When rhombohedral Hg2Zn3S4Se (space group R3m) is calculated with Stillinger-Weber (force field), the Voigt–Reuss–Hill shear modulus is 28.11 GPa, the Hill Young's modulus E_H is 75.64 GPa, the elastic constant C11 is 122.6 GPa, the elastic constant C12 is 61.94 GPa, the elastic constant C13 is 59.24 GPa and the elastic constant C33 is 127.0 GPa.
When tetragonal TiSiC2 (space group P-4m2) is calculated with GGA-PBEsol (remark: without LO-TO splitting), the top zone-centre optical mode is 809 1/cm.
We ran HISS on PbAgBi (space group P63mc) and found that its elastic constant C33 is 50.19 GPa, its elastic constant C44 is 22.86 GPa, its ν (Hill average) is 0.350, its longitudinal wave velocity of the polycrystalline aggregate is 2.564 km s⁻¹, its transverse elastic wave velocity in the polycrystal is 1.231 km s⁻¹ and its Debye temperature from elastic constants is 135.7 K.
We ran MACE-MPA-0 (machine-learned potential) on Ni6Te3Se (space group R3) (on the lattice of Pd6Te3Se) (remark: without LO-TO splitting) and found that its top zone-centre optical mode is 183 1/cm.